Compound & Symmetry & Case & Theory & Remark & Result \\
\hline
amorphous In-Zn-O with In:Zn = 1:5 & - & Zn atom (bonded to 3 O; to 4 O without the defect; 2.61 Å from the defect) at an O vacancy with one H 2.6 Å away (charge +1; as H on metal; the missing O was bonded to 1 In and 3 Zn; the metals nearest to the vacant site are Zn at 2.4 Å, Zn at 2.6 Å, Zn at 2.7 Å, In at 2.9 Å and Zn at 3.1 Å) & r2SCAN & not checked against measurements; a learned potential made the glass; includes a lasting rearrangement of the glass; without the cell's charged background, about 0.2 eV higher per unit of positive charge; with the core hole its sign may differ & initial-state chemical shift of the Zn 1s binding energy from its mean in the defect-free film 1.17 eV; ΔEB(Zn 1s, initial state) with respect to the same site in the defect-free cell 1.04 eV \\
amorphous In-Ga-Zn oxide (In:Ga:Zn = 2:1:3) & - & O atom (bonded to 2 Ga and 1 Zn at 1.82 to 1.97 Å), defect-free, quenched sample 6 & r²SCAN with semicore states & such values missed their lab check; a learned potential made the glass & ¹⁷O quadrupolar coupling constant C_Q 5.31 MHz \\
surface reaction MoBr4(ad) → MoBr3(ad) + Br(ad) on the Si termination of tetragonal MoSi2(112) in the presence of preadsorbed Si (16.9 atoms per nm²) & - & surface cell area 1.24 nm² & rev-vdW-DF2 & the layer has a lower arrangement that the search missed; the saddle has no imaginary mode on a rigid slab; the surface itself rearranges; counts from the reactant's rearranged layer & stretched Mo-Br bond length in the TS geometry (bond breaking) 3.50 Å; net adsorbate charge at the transition state from Bader analysis -1.28 e; zero-point energy correction to the forward activation energy -0.01 eV \\
MFM capacitor at V = 0 (film: Pca21 ZrO2 (001), both electrodes: Mo (110)) & - & 8 cation planes thick, bcc Mo strained to fit the film, abrupt single-domain model, polarization counted from cubic fluorite, with 1 O removed for each outermost cation at its top interface, polarized away from the top interface & RPBE on r²SCAN+rVV10 geometries & not checked against measurements & electric field across the film thickness (negative when opposing the polarisation) 1.1 MV/cm \\
the reaction SiCl3I* → SiCl2I* + Cl* on Si-terminated Mo5Si3(110) & - & - & rev-vdW-DF2 & this method missed its lab check; DFT didn't follow the whole path & forward barrier Ea,fwd, referenced to the adsorbed reactant 0.17 eV; transition-state energy referenced to the vapor-phase reactant -0.47 eV \\
formation of H2S and ZnF(OH)(H2O)2 from HF and Zn(OH)(SH)(H2O)2 in aqueous solution & - & in pure water, 1 M undissociated molecules, continuum solvation only & LC-ωPBE-D3(BJ)/SMD//B3LYP-D4 & checked against only a few measurements; the continuum hydrates HF too weakly & Gibbs free energy change for the reaction at 25 °C -5.2 kJ/mol \\
Br/Nb(110) with 9.8 Br atoms nm⁻² adsorbed on the originally clean surface & - & 0.92 nm² surface cell & r²SCAN+rVV10 & - & mean Bader charge of added Br bonded to 3 Nb -0.59 e; mean Br-Nb bond length for added Br bonded to 3 Nb 2.687 Å \\
WS2 & No. 194 & 2H structure, (10-10)[-12-10] shear strain applied, other strain components free to relax & rev-vdW-DF2 & not checked against measurements; in r2SCAN+rVV10 an instability sets in before the peak & shear strain (engineering) at peak stress 21 % \\
clean anatase-TiO2(101) slab & - & C atom (in C5HF6O2; bonded to 3 F and C; one of 2 alike) of reacted hexafluoroacetylacetone (enol) (split into C5HF6O2 (on Ti) and H (on O)), adsorbed at a surface density of 0.86 × 10¹⁴ per cm² & r²SCAN ΔSCF on r²SCAN+rVV10 geometries & not checked against measurements; other products may be lower & ΔBE(C 1s) relative to the C bonded to 3 F and C in gaseous hfacH, average of 2 such atoms -1.30 eV; initial-state part of the C 1s shift (relative to C bonded to 3 F and C in gaseous Hhfac, a mean over 2 such atoms) -0.13 eV; final-state (screening) part of the C 1s shift (relative to C bonded to 3 F and C in gaseous Hhfac, a mean over 2 such atoms) -1.17 eV \\
HfC & No. 225 & Ga diffusing by the vacancy mechanism, on the Hf sublattice, in a pair with one Hf vacancy & r2SCAN & - & net Bader charge of the Ga atom in the transition state 1.10 e; Ga magnetic moment at the saddle point 0 μB; V_rel (saddle point) 8.3 Å3; d_min(Ga-C) at the TS 1.96 Å \\
alpha-Al2O3 & - & Zn_Al-La_Al pair, charge 0, spin 1/2, about C1 symmetry, nucleus: Al with 6 O at 1.85 to 1.96 Å, 1.9 Å from the atom with the most spin & r²SCAN on HSE06 geometries & the isotropic part lacks core polarization & isotropic component of the aluminum-27 hyperfine interaction -11.9 MHz; ²⁷Al anisotropic hyperfine constant b (A∥ = a + 2b) 1.67 MHz \\
4H-SiC (P63mc) with Te on 0.781% of the C sites (3.8×10²⁰ cm⁻³) & - & periodic array of neutral dopants, site beside 4 Si (hexagonal), at the undoped r2SCAN lattice, site symmetry m, no spin-orbit coupling & LAK on r²SCAN geometries & not checked against measurements; another form is close in energy, and other methods may prefer it & dopant-induced VB edge shift (host-core reference) -0.032 eV; Bloch spectral weight of the VB edge 83 %; Te-projected weight of the valence-band edge 4.3 %; CBM energy of the doped crystal relative to the pristine CBM, after alignment at the host cores -0.036 eV; conduction-band-edge spectral weight after doping 80 %; Te share of the CB edge 1.7 % \\
4H-SiC & No. 186 & Si_C-Al_Si pair, 4H polytype, charge 0, spin 1/2, on the quasi-cubic site of C and the quasi-cubic site of Si, about C3v symmetry, nucleus: C with 4 Si at 1.92 to 1.93 Å, 4.9 Å from the atom with the most spin & HSE06 & - & ¹³C isotropic hyperfine parameter a_iso 11.8 MHz; dipolar ¹³C hyperfine coupling constant T (A∥ = a_iso + 2T) 0.22 MHz; N↑ − N↓ in the atom's Voronoi cell 0.002 electrons; s-orbital spin population in the atom's PAW sphere 0.002 electrons \\
Si(111) with one Cl on each top Si atom & - & etch step (*Si)2SiCl2 + F(g) → (*Si)SiCl2F + *Si• (F• breaking the Si-Si back bond; once the site has reacted with 1 Cl2), 1.15 nm² surface cell & rev-vdW-DF2//r²SCAN+rVV10 & not checked against measurements; an adsorbed atom starts beneath the surface; includes the strain of a crowded layer & lowest reaction energy found among the sites, separated reactants to product -5.11 eV \\
near-interface Si dangling bond backed by three Si, Al2O3 on Si(001) & - & 0.9 Å into the Si from interface 1, the upper (001) face of Si against Al2O3, total charge 0, reaction: Si-H + NH3 → Si-NH2 + H2 & r2SCAN & one path at one site in one model; an end point may not be fully relaxed; not checked against measurements & energy of the reaction end point, taking the isolated charge-neutral passivated site plus NH3(g) as zero 0.13 eV \\
a free-standing (101) film of 8 cation layers cut from polar orthorhombic (Pca21) Hf0.5Zr0.5O2 & - & polar axis c, Hf and Zr in alternate planes, with 1 HCl taken up on each face per 37 Å² cell & r²SCAN+rVV10 & not checked against measurements; it may have no barrier to the lower form; only metastable & mean bond distance of Cl with cation coordination number 1 at the P⁺ face 2.42 Å; mean Bader atomic charge of Cl with cation coordination number 1 at the polarization's positive end face -0.69 e; ⟨dM–O⟩ for μ_3-O at the positive polar surface 2.12 Å; average Bader charge on O atoms bonded to 3 cations at the positively polarized surface -1.30 e; mean bond length ⟨d⟩ between OH and its 2 cation neighbours on the face with positive bound charge 2.18 Å; ⟨q_Bader⟩ for OH coordinated by 2 cations on the positive polar face -0.70 e \\
SiO2/Si3N4 & - & Si atom (bonded to 2 O at 1.60 to 1.62 Å and 2 N at 1.67 to 1.80 Å; bonded to the added O; 0.8 Å into the amorphous Si3N4 from the interface) at a Si dangling bond (backed by two N and one O) with added O (charge -1; 0.1 Å into the amorphous Si3N4 from the interface) in a stack & HSE06 ΔSCF & atoms' shifts narrowly missed their lab check; one small model of the interface; a lower structure may be missing; the frozen core made Si's shifts 12% too large in test molecules & ΔBE(Si 2p) vs. the interior mean of defect-free amorphous Si3N4 0.18 eV \\
Mo3Si & No. 223 & Ru_i & r2SCAN & not checked against measurements & E_sol(Ru) vs. bulk Ru 6.01 eV \\
TaSi2 & No. 180 & Sb diffusing by the vacancy mechanism, on the Si sublattice, in a pair with one Si vacancy & RPBE on r²SCAN geometries & the same calculation in r2SCAN missed its lab check & Q at fixed vacancy concentration 0.51 eV \\
reaction Ru(Me-amd)2(CO)2* + H* → Ru(Me-amd)(CO)2* + HMe-amd* on Ru(10-15) precovered with 11.8 H per nm² & - & 1.69 nm² cell, HMe-amd: N,N'-dimethylacetamidine, Me-amd: N,N'-dimethylacetamidinate & RPBE//rev-vdW-DF2 & an adsorbed state may be short-lived; the barrier may be far too high, as the path may not begin at the reactant's lowest pose; the barrier may be too low, as DFT didn't follow the whole path; DFT didn't follow the whole path & activation energy relative to the separately adsorbed reactants 2.06 eV \\
HfO2 & Pca21 & Mg on Hf's site next to Mg on Hf's site, charge -1, spin 1/2, about C1 symmetry, nucleus: Hf with 7 O at 2.06 to 2.28 Å, 4.14 Å from the atom with the most spin & HSE06 & this charge is never the stable one; the electron may be partly the host's own; the isotropic part lacks core polarization & ¹⁷⁷Hf Fermi contact hyperfine interaction 1.37 MHz; ¹⁷⁷Hf anisotropic hyperfine parameter b (A∥ = a + 2b) 0.41 MHz \\
Ir(111) slab with a p(2×2) array of O adatoms in threefold fcc positions (¼ monolayer) & - & Mo atom (bonded to 5 Cl, and to O of the surface) of intact adsorbed MoCl5, adsorbed at a surface density of 0.98 × 10¹⁴ per cm² & PBEsol ΔSCF on r²SCAN+rVV10 geometries & its lab check passed, but had no case like this; may be in another magnetic state; its calibration, in a metal, may not carry over; at best metastable, as a reacted form is lower; a bond of the surface opens; less sure for a transition metal in a compound & BE(Mo 3d5/2) relative to the Fermi edge with single-line experimental calibration 229.43 eV \\
hydroxylated β-Ga2O3(010), with 5.8 terminal OH and 5.8 bridging OH per nm² & - & C atom (in C4H10GaO3; bonded to 2 H, C and Ga; C-C 1.51 Å, C-Ga 1.98 Å) of the adsorbed product of the step O-GaEt2* + O3 → O-GaEt(CH2CH2-OOOH)* (earlier: GaEt3 binds at O-H and loses Et as C2H6), coverage 0.73 per nm² & PBEsol ΔSCF on r²SCAN+rVV10 geometries & its lab check passed, but had no case like this; the product may have lower forms & C 1s core ionization energy (relative to the vacuum level of the surface with no adsorbate, calibrated using one experimental peak) 289.17 eV \\
thermal ALD of Cu on Cu(111) from Cu(P(CH3)3)(acac), then AlH3(N(CH3)3) & - & doses: 10 Pa for 2 s then 100 Pa for 10 s, with 5 s purges, acac: acetylacetonate & a mean-field microkinetic model on optB88-vdW//rev-vdW-DF2 (worse than guessing on published processes) & this model missed its lab check; the model has no sink for the precursor's carbon, so any that stays limits growth; unlimited, CVD-like growth from an endless supply of gas, off the film's composition, with solid Al2O3 favoured; the co-reactant alone keeps depositing its own metal & net growth per cycle (GPC) of Cu at 100 °C 58000 atoms/nm²; net growth per cycle (GPC) of Cu at 200 °C 76000 atoms/nm²; net growth per cycle (GPC) of Cu at 300 °C 1900 atoms/nm²; net growth per cycle (GPC) of Cu at 400 °C 83 atoms/nm² \\
individual Mn adatom on Pt(111) at +1.5% (tensile) in-plane biaxial strain & - & - & transition-state theory on PBEsol & not checked against measurements; only a scale, as the barrier is under 3 kT & k_hop per path along the easiest direction (T = 400 °C) 1.8e+11 s⁻¹ \\
reaction TiCpCl3(g) + 3 SiH3Cl(g) → TiSi2(s) + CpH(g) + SiCl2(g) + 2 H2(g) + 4 HCl(g) & - & - & ωB97M-V with measured sublimation enthalpies and rev-vdW-DF2's formation energy of the solid & this method missed its lab check & 298 K reaction enthalpy 4.08 eV \\
H-terminated Ge(100)-(2×1) (one H per dimer atom) & - & etch step (*Ge)2(*GeH)Ge• + HCl(g) → (*Ge)2(*GeH)GeCl + H(g) (the dangling bond taking Cl from HCl), 1.28 nm² surface cell & HSE06-D3(BJ)//r²SCAN+rVV10 & this method missed its lab check on barriers; semilocal DFT tends to lower or remove radicals' barriers & energy barrier from the adsorbed reactants to the transition state 1.15 eV; transition-state energy minus the sum of the isolated reactant energies 0.87 eV; ΔE‡_rev (adsorbed products → TS) 0.13 eV; max(E_later − E_earlier) over all pairs of states on the reaction pathway, desorption included 1.15 eV \\
amorphous In-Ga-O with In:Ga = 3:1 & - & In atom (neighbours O at 2.10, 2.17, 2.17, 2.23 and 2.23 Å; H at 1.92 Å; nearest metal In at 3.15 Å; 1.92 Å from the defect) at an O vacancy holding one H (charge +1; as H on metal; the missing O was bonded to 3 In and 1 Ga; nearest metals In at 2.1 Å, Ga at 2.2 Å, In at 2.2 Å, In at 2.5 Å and In at 3.4 Å) & r2SCAN & such values missed their lab check, which had only other elements; a learned potential made the glass & ¹¹⁵In nuclear quadrupole coupling constant (C_Q) 125 MHz; asymmetry parameter η of the electric field gradient tensor 0.72 \\
amorphous oxide with a metal composition of In:Ga:Zn = 3:1:2 & - & O vacancy holding one H (charge -1; with two electrons trapped on metals) & r2SCAN & not checked against measurements; a learned potential made the glass; with the core hole its sign may differ; most sites may ionize in a larger cell; some sites aren't minima in HSE06; some sites include a lasting rearrangement of the glass; most sites are probably less stable than at charge +1 & spread (1σ) of the initial-state O 1s BE shift among 22 sites, each the average over O atoms within 4 Å of the defect, relative to the same atoms in the defect-free structure 0.08 eV \\
monolayer SnS2 on a polar monolayer of α-In2Se3-type Al2Se3 & - & 1×1 on 1×1 cells, the polar layer strained to fit, the polar layer's dipole away from SnS2, which lies on its sixfold side & optB86b-vdW & not checked against measurements & calculated band-gap energy 1.08 eV \\
Zn-Ti co-doped h-BN-like GaN (8.33% Zn, 8.33% Ti of cation sites), constrained to be planar & - & film constrained in plane to the (0001) net of the wurtzite phase, equibiaxial strain -2%, alloy modeled by one Ga40Zn4Ti4N48 SQS & HSE06 on r²SCAN+rVV10 geometries & not checked against measurements & highest occupied eigenvalue with the wurtzite film's set to zero (anion alignment) 0.03 eV; conduction-band edge referenced to that of the wurtzite film, with anion-site alignment 0.34 eV \\
rutile GeO2 & No. 136 & Si_Ge-Ga_Ge pair, charge state 0, total spin 1/2, point group approx. Cs & HSE06 & - & total spin population on the Ga atoms -0.01 electrons; total spin population on the Ge atoms -0.01 electrons; total spin population on the O atoms 1.03 electrons; total spin population on the Si atoms -0.01 electrons \\